Computed values

bare molybdenum(110), reaction Ru(tmm)(CO)3 → C7H5O3Ru* + H* (by C-H scission; Ru(tmm)(CO)3 = tricarbonyl(trimethylenemethane)ruthenium) at a full inhibitor layer of butanal (bound by butanal → C4H7O* + ½ H2; 5.9 per nm²), less one molecule per cell,, slab cell with a surface area of 1.54 nm² by rev-vdW-DF2//r2SCAN+rVV10 (remark: not checked against measurements; the inhibitors move aside, over an unknown barrier) -> final-state energy with products adsorbed, relative to reactants at infinite separation 0.02 eV
the reaction CH3NH* → CH3* + NH* on Ru(0001) by rev-vdW-DF2 (remark: not checked against measurements) -> reaction energy at infinite separation of the adsorbed species -0.92 eV